Formula & Symmetry & Method & Remark & Incompressibility [GPa] \\
\hline
Ba4LaO5 & I4 & GGA-PBEsol & - & 77 \\
NbPt$_{3}$S$_{8}$ & P$\bar{3}$m1 & r2SCAN+D3(BJ) & - & 45 \\
BaSn2Ge & I-42m & GGA-PBEsol & - & 42 \\
Al$_{2}$SiS & I$\bar{4}$2d & PET-OMat-S (machine-learned potential) & - & 65 \\
CaVB$_{4}$ & P6/mmm & GGA-PBEsol & - & 191 \\
Ag9Cu & P2/m & EAM (force field) & - & 109 \\
ScZrZn$_{2}$ & Cmcm & PET-OMAD-S (machine-learned potential) & - & 93 \\
Nb$_{2}$PtGa$_{3}$ & P6$_{3}$/mmc & PET-MAD-S 1.6 (machine-learned potential) & - & 165 \\
ordered Mg$_{0.5}$Hg$_{0.5}$S & Cm & r²SCAN & - & 52 \\
CaCu$_{3}$Si$_{4}$O$_{12}$ & Im$\bar{3}$ & GGA-PBEsol & - & 263 \\
CsRbHg$_{3}$Sn$_{2}$S$_{8}$ & P1 & MACE-MPA-0 (machine-learned potential) & doubtful: it relaxed to a cell whose proportions differ from the given one's by over 8% & 8 \\
ordered CsI$_{1.5}$Br$_{0.5}$ & Cm & r²SCAN & - & 8 \\